Na3LaU2N6 [C2/m] / r2SCAN / r2SCAN-calculated gap in the absence of spin-orbit effects 1.04 eV
Rb2KRhCl6 [P-3m1] / r2SCAN / r2SCAN-calculated gap in the absence of spin-orbit effects 2.14 eV
Ca4Te3Se [Cmmm] / r2SCAN / r2SCAN-calculated gap in the absence of spin-orbit effects 1.90 eV
CsTlCu2I4 [I222] / r2SCAN / r2SCAN-calculated gap in the absence of spin-orbit effects 2.77 eV
K3Sr2Cl7 [I4/mmm] / r2SCAN / r2SCAN-calculated gap in the absence of spin-orbit effects 5.12 eV
mercury pyroantimonate pyrochlore / r2SCAN / r2SCAN-calculated gap in the absence of spin-orbit effects 0.53 eV